The band of the bend of OH bonded to Si (mixed with the Si-O stretch of OH bonded to Si; motion of the slab's own bonds; the lower in wavenumber of 2 such; one mode per cell) at the reacting site before the step O-SiMe3* + AlCl3 → O-AlCl2* + SiMe3Cl (earlier: SiMe3(NMe2) binds at O-H and loses NMe2 as HNMe2) on α-cristobalite SiO2(101) with 4.9 single silanols per nm² (1.6 nm² cell) was studied in r2SCAN+rVV10 (remark: such values missed their lab check in r2SCAN+rVV10), where its harmonic wavenumber equals 885 1/cm.